First-principles data

Crystal & Symmetry & System & Functional & Remark & Result \\
\hline
Pd2Al3 & P-3m1 & free-standing 0.52 nm thick (0001) film, 5 atomic layers, both faces Al-terminated and cut 1.02 Å above the next Pd layer & RPBE on rescaled r²SCAN geometries & not checked against measurements & formation energy per atom relative to the parent bulk crystal at 0 K 0.494 eV atom⁻¹; (E − E_bulk)/A at 0 K (A the nominal surface area) 1.25 J/m² \\
ScAl & Pm-3m & free-standing 1.18 nm thick (100) film, 7 atomic layers, both faces Al-terminated & RPBE on rescaled r²SCAN geometries & not checked against measurements & excess energy with respect to bulk at 0 K with metallic aluminum as the reference for surplus atoms 0.214 eV atom⁻¹; surface energy per nominal area at 0 K (excess atoms referenced to Al metal) 1.03 J/m² \\
NbSi2 & P6222 & free-standing 0.78 nm thick (10-11) film, 20 atomic layers, both faces Si-terminated and cut 0.67 Å above the next Si layer & RPBE on rescaled r²SCAN geometries & not checked against measurements; partly reconstructed from the ideal cut & energy ΔE above the bulk crystal at T = 0 K with diamond-phase Si as the reservoir for atoms in excess of stoichiometry 0.430 eV atom⁻¹; excess energy normalized by nominal surface area (T = 0 K, extra atoms referred to diamond-phase Si) 1.81 J/m² \\
Ni & Fm-3m & free-standing 1.4 nm thick (111) film, 7 atomic layers & RPBE on rescaled PBEsol geometries & not checked against measurements & formation energy per atom relative to the parent bulk crystal at 0 K 0.164 eV atom⁻¹; (E − E_bulk)/A at 0 K (A the nominal surface area) 1.68 J/m² \\
HfN & Fm-3m & free-standing 0.62 nm diameter [100] nanowire, 12 atoms per repeat, as Hf6N6 & r²SCAN & not checked against measurements & formation energy per atom relative to the parent bulk crystal at 0 K 1.007 eV atom⁻¹; (E − E_bulk)/A at 0 K (A the nominal surface area) 2.20 J/m² \\
VSi2 & P6222 & free-standing 2.32 nm thick (0001) film, 11 atomic layers & PBEsol on rescaled r²SCAN geometries & not checked against measurements & formation energy per atom relative to the parent bulk crystal at 0 K 0.160 eV atom⁻¹; (E − E_bulk)/A at 0 K (A the nominal surface area) 2.39 J/m² \\
Ta2N & P-3m1 & free-standing 0.58 nm diameter [2-1-10] nanowire, 6 atoms per repeat, as Ta4N2 & PBEsol on rescaled r²SCAN geometries & not checked against measurements & formation energy per atom relative to the parent bulk crystal at 0 K 1.807 eV atom⁻¹; (E − E_bulk)/A at 0 K (A the nominal surface area) 3.15 J/m² \\
Al3Hf & I4/mmm & free-standing 1.88 nm thick (112) film, D022 structure, 8 atomic layers & PBEsol on rescaled r²SCAN geometries & not checked against measurements & formation energy per atom relative to the parent bulk crystal at 0 K 0.192 eV atom⁻¹; (E − E_bulk)/A at 0 K (A the nominal surface area) 1.70 J/m² \\
Ti & P63/mmc & free-standing 0.61 nm diameter [2-1-10] nanowire, 5 atoms per repeat & RPBE on rescaled r²SCAN geometries & not checked against measurements; partly reconstructed from the ideal cut & formation energy per atom relative to the parent bulk crystal at 0 K 1.346 eV atom⁻¹; (E − E_bulk)/A at 0 K (A the nominal surface area) 1.87 J/m² \\
RhSi & Pnma & free-standing 0.79 nm diameter [100] nanowire, 20 atoms per repeat, as Rh10Si10 & RPBE on rescaled r²SCAN geometries & not checked against measurements; partly reconstructed from the ideal cut & formation energy per atom relative to the parent bulk crystal at 0 K 0.743 eV atom⁻¹; (E − E_bulk)/A at 0 K (A the nominal surface area) 1.69 J/m² \\